Simulation summary

[r2SCAN] orthorhombic LuAu3 (Pmmn, #59), (100) facet, 7.4-Å-thick slab: work function = 4.18 eV
[HSE06] hexagonal Co4Ni3 (P63/m, #176), (0001) facet, 9.9-Å-thick slab: work function = 4.68 eV
[HISS] YSc2Cu, (110) thin film, ~8 Å thick, indexed on the ordered crystal's axes, outermost Sc replaced by Li: work function = 2.97 eV
[HSE12s] tetragonal V5Cr3 (P4/mmm, #123), (110) facet, 6.1-Å-thick slab: work function = 4.88 eV
[optB88-vdW] monoclinic TaNbN (P21/m, #11), (001) facet, 10.8-Å-thick slab: work function = 3.34 eV
[HSE06] Ti2GaN, (11-20) film, about 9 Å thick (on the ordered crystal's own axes): work function = 3.18 eV
[LDA] tetragonal Pt7AlGe2 (I4/mmm, #139), (100) facet, 6.0-Å-thick slab: work function = 5.16 eV
[HSE06] TaCrGe, (10-10) thin film, approximately 12 Å thick, indexed in the unit cell of the ordered structure (remark: doubtful): work function = 4.26 eV
[r²SCAN+SOC] tetragonal ZrPdAg (I4mm, #107), (110) facet, 7.4-Å-thick slab: work function = 4.23 eV
[r2SCAN] In6GaBi2, (001) film, about 8 Å thick (on the ordered crystal's own axes): work function = 3.69 eV
[r2SCAN] hexagonal NiSn (P6/mmm, #191), (10-11) facet, 8.3-Å-thick slab: work function = 4.71 eV
[rev-vdW-DF2] tetragonal Ta4Mo5 (I4/mmm, #139), (110) facet, 20.3-Å-thick slab: work function = 4.86 eV
[r²SCAN+SOC] tetragonal NbZnGa (P4/nmm, #129), (100) facet, 9.2-Å-thick slab: work function = 4.42 eV
[PBEsol] monoclinic VPt3 (P21/m, #11), (100) facet, 9.4-Å-thick slab: work function = 5.43 eV
[PBEsol] Sc2SbSe (Pnma), (001) surface, 13.4 Å film: work function = 2.33 eV
[HSE06] triclinic Au8ZnAl2 (P-1, #2), (001) facet, 19.8-Å-thick slab (remark: doubtful: the cells may differ in a second way, such as a distortion that only some of them made, so their differences needn't come from the stated change): work function = 4.88 eV